First-principles data

With r2SCAN meta-GGA, we obtain for monoclinic Ca₄DyO(BO₃)₃ in Cm, no. 8 (remark: signs depend on the cell's orientation) a SHG tensor component d12 of 1.79 pm/V, a SHG tensor component d32 of 1.15 pm/V, a SHG tensor component d13 of -0.91 pm/V, a SHG tensor component d33 of -0.67 pm/V, a SHG tensor component d11 of -0.64 pm/V and a SHG tensor component d31 of -0.56 pm/V.